Calculated properties

gray selenium (Se), +1% equibiaxial strain in (0001), other strain components zero by PBE+D3 -> elastic strain energy 0.431 meV/atom, average in-plane normal stress (+ tensile, − compressive) 0.270 GPa
In2AsP (P3m1), +1% biaxial strain in the (0001) plane by PBEsol -> elastic strain energy 2.079 meV/atom, average in-plane normal stress (+ tensile, − compressive) 1.242 GPa
brookite TiO2 (Pbca), +1.6% biaxial strain in the (010) plane, other dimensions held by rigid-ion Morse (force field) -> elastic strain energy 8.073 meV/atom, average in-plane normal stress (+ tensile, − compressive) 7.217 GPa
ZrS3 (P21/m), -1% biaxial strain in the (001) plane by rVV10 -> elastic strain energy 1.878 meV/atom, average in-plane normal stress (+ tensile, − compressive) -1.429 GPa
rock-salt AgCl (Fm$\bar{3}$m, No. 225), -3% equibiaxial strain in (111), other strain components zero by GFN1-xTB (tight binding) -> elastic strain energy 16.91 meV/atom, average in-plane normal stress (+ tensile, − compressive) -4.461 GPa
ordered In$_{0.25}$Ga$_{0.75}$N (Cm, No. 8), +3% (100) biaxial strain by LDA -> elastic strain energy 23.45 meV/atom, average in-plane normal stress (+ tensile, − compressive) 10.30 GPa
W$_{3}$Mn$_{3}$Pt$_{2}$ intermetallic (P$\bar{6}$m2, No. 187), +1.5% (11$\bar{2}$0) biaxial strain by PET-OMat-S (machine-learned potential) -> elastic strain energy 8.581 meV/atom, average in-plane normal stress (+ tensile, − compressive) 6.021 GPa
ordered AlP$_{0.25}$Sb$_{0.75}$ (P$\bar{4}$m2, No. 115), under +1.5% shear between [001] and [110] by PET-MAD-S 1.6 (machine-learned potential) -> elastic strain energy 0.695 meV/atom, shear stress 0.597 GPa
bismuth tungsten oxide (Bi$_{2}$WO$_{6}$) (Aea2, No. 41), ε_[001] = +1.6%, uniaxial by SevenNet-0 (machine-learned potential) -> elastic strain energy 1.337 meV/atom, uniaxial stress σ (positive in tension) 1.803 GPa
CaGe$_{2}$O$_{5}$ (P$\bar{1}$, No. 2), ε_[010] = +3%, uniaxial by rigid-ion Morse (force field) (remark: doubtful) -> elastic strain energy 3.841 meV/atom, uniaxial stress σ (positive in tension) 3.608 GPa
ordered Ge$_{0.25}$Si$_{0.75}$ (P3m1, No. 156), -1% (10$\bar{1}$0) biaxial strain by PET-OMat-S (machine-learned potential) -> elastic strain energy 2.520 meV/atom, average in-plane normal stress (+ tensile, − compressive) -1.898 GPa
rock-salt TiN, -1% (110) biaxial strain by MEAM (force field) -> elastic strain energy 3.523 meV/atom, average in-plane normal stress (+ tensile, − compressive) -6.014 GPa
lanthanum yttrium aluminum oxide (LaYAl$_{2}$O$_{6}$) (R32, No. 155), -0.5% (0001) biaxial strain by SevenNet-0 (machine-learned potential) -> elastic strain energy 0.683 meV/atom, average in-plane normal stress (+ tensile, − compressive) -2.031 GPa
FeCoNi intermetallic (I4mm, No. 107), +2% equibiaxial strain in (100), other strain components zero by EAM (force field) -> elastic strain energy 9.456 meV/atom, average in-plane normal stress (+ tensile, − compressive) 6.337 GPa
ordered In$_{0.5}$Ga$_{0.375}$Al$_{0.125}$N (Pm, No. 6), +2% equibiaxial strain in (001), other strain components zero by GFN1-xTB (tight binding) -> elastic strain energy 6.858 meV/atom, average in-plane normal stress (+ tensile, − compressive) 3.522 GPa
MnFeNi$_{6}$ intermetallic (P4/mmm, No. 123), ε_[001] = -0.8%, uniaxial by MEAM (force field) -> elastic strain energy 0.363 meV/atom, uniaxial stress σ (positive in tension) -1.284 GPa
tungsten sulfide (WS$_{3}$) (Pm$\bar{3}$m, No. 221), +4.5% equibiaxial strain in (001), other strain components zero by r2SCAN -> elastic strain energy 70.97 meV/atom, average in-plane normal stress (+ tensile, − compressive) 8.920 GPa
strontium ruthenium tin oxide (Sr$_{3}$Ru$_{2}$SnO$_{9}$) (Cmmm, No. 65), +0.75% (001) biaxial strain by PBE (remark: doubtful) -> elastic strain energy 1.507 meV/atom
BaSrZr2O6 (P4/mmm), +3.6% biaxial strain in the (001) plane, other dimensions held by PBEsol (remark: doubtful) -> elastic strain energy 41.38 meV/atom
AlIn$_{2}$P$_{2}$As (Cm, No. 8), ε_[010] = +1%, uniaxial by PBEsol -> elastic strain energy 0.685 meV/atom, uniaxial stress σ (positive in tension) 0.908 GPa
WNb$_{6}$ intermetallic (Fmmm, No. 69), ε_[100] = -1.2%, uniaxial by GFN1-xTB (tight binding) -> elastic strain energy 0.762 meV/atom, uniaxial stress σ (positive in tension) -1.372 GPa
Hf$_{3}$AuZn$_{2}$ intermetallic (P$\bar{3}$m1, No. 164), ε_[0001] = +3%, uniaxial by PET-MAD-S 1.6 (machine-learned potential) -> elastic strain energy 4.126 meV/atom, uniaxial stress σ (positive in tension) 2.234 GPa
LiZnC12 (P6/mmm), +0.8% biaxial strain in the (11-20) plane by MACE-MPA-0 (machine-learned potential) (remark: doubtful: it relaxed to a cell whose proportions differ from the given one's by over 8%) -> elastic strain energy 1.613 meV/atom, average in-plane normal stress (+ tensile, − compressive) 2.669 GPa
ordered RuGe$_{0.25}$Si$_{0.75}$ (R3, No. 146), -3% (0001) biaxial strain by PBEsol -> elastic strain energy 35.75 meV/atom, average in-plane normal stress (+ tensile, − compressive) -14.53 GPa